DFT results

With rSCAN, we obtain for NaAgClBr (space group R3m, #160) a formation enthalpy of -1.3 eV per atom. With DFT-PBEsol, we obtain for WMn (space group Cmmm, #65) (remark: doubtful: it includes the strain energy of another functional's geometry) a formation enthalpy of 0.1 eV per atom.